DFT results

Task: estimate the rev-vdW-DF2 result for the reaction Al(iPr-amd)(CH3)* → Al(CH3)* + iPr-amd* on Al/Cu-terminated θ-CuAl2(101) (iPr-amd: N,N'-diisopropylacetamidinate) (remark: the surface itself rearranges).
Answer: d(Al–N) at the transition state for the bond being cleaved 2.82 Å, abs(ν_imag) at the TS, rigid slab 104 cm^-1, net atomic Bader charges summed over the adsorbate in the transition state -0.34 e and ΔE_ZPE‡ for the forward reaction 0.00 eV

Q: What does rev-vdW-DF2 give for Al(N(CH3)2)3* → Al(N(CH3)2)2* + N(CH3)2* on the Al-terminated (100) surface of RuAl with 22.3 Ru/nm² preadsorbed (1.61 nm² cell) (remark: the program warned about an electronic state; the search may have missed a lower arrangement of the layer)?
A: The d(Al–N) at the transition state for the bond being cleaved is 2.66 Å, the abs(ν_imag) at the TS, rigid slab is 211 cm^-1, the net atomic Bader charges summed over the adsorbate in the transition state is 0.32 e and the ΔE_ZPE‡ for the forward reaction is -0.05 eV.